Simulation summary

La2RhSn4 (Amm2) by r²SCAN => DOS within ~0.2 eV of EF 0.502 states/eV per atom, modulus of rigidity (Hill average) 33.92 GPa, aggregate Young's modulus Y (VRH) 87.10 GPa, Poisson's ratio (Hill) 0.284, longitudinal sound velocity vl (polycrystalline) 3.871 km/s, S-wave velocity of the polycrystalline material 2.127 km/s
WMo (Fd-3m), (111) surface, 10.9 Å film by HSE => DOS within ~0.2 eV of EF 0.335 states/eV per atom
ScTiIr, (001) film, about 8 Å thick (on the ordered crystal's own axes), with La for the outermost Sc by GGA-PBEsol => DOS within ~0.2 eV of EF 1.145 states/eV per atom, spin polarization ratio near the Fermi energy 1.70 %, largest local magnetic moment (spin contribution) 0.326 Bohr magnetons
NbCrTe5 (P21/m), (010) surface, 9.6 Å film by GGA-PBEsol => DOS within ~0.2 eV of EF 0.508 states/eV per atom, spin polarization ratio near the Fermi energy 37.77 %, largest local magnetic moment (spin contribution) 3.026 Bohr magnetons
Ti-Ni-Cu compound Ti2Ni3Cu (P-3m1), (11-20)-oriented surface, 4.1 Å slab by DFT-LDA => DOS within ~0.2 eV of EF 0.954 states/eV per atom
Ca-Zn compound CaZn (R-3m), (11-20)-oriented surface, 8.7 Å slab by HSE => DOS within ~0.2 eV of EF 0.723 states/eV per atom
Sr-Pd-Au compound SrPd2Au4 (I4/mmm) by HSE => DOS within ~0.2 eV of EF 0.248 states/eV per atom
ZrPtZn2 (F-43m), (110) surface, 6.7 Å film by r2SCAN+SOC => DOS within ~0.2 eV of EF 0.712 states/eV per atom
Nb-Mo compound Nb5Mo4 (I4/mmm), (110)-oriented surface, 6.8 Å slab by HSE (remark: doubtful) => DOS within ~0.2 eV of EF 0.838 states/eV per atom
Sr-Ni-Ga compound SrNi2Ga2 (I4/mmm) by HSE => DOS within ~0.2 eV of EF 0.556 states/eV per atom
iridium gallium oxide IrGa2O6 (Pnnm), (100)-oriented surface, 9.0 Å slab by N12 => DOS within ~0.2 eV of EF 0.589 states/eV per atom
Sr-Mg-Hf-Pt compound SrMgHfPt2 (I-4m2), (100)-oriented surface, 8.7 Å slab by r2SCAN+SOC => DOS within ~0.2 eV of EF 0.686 states/eV per atom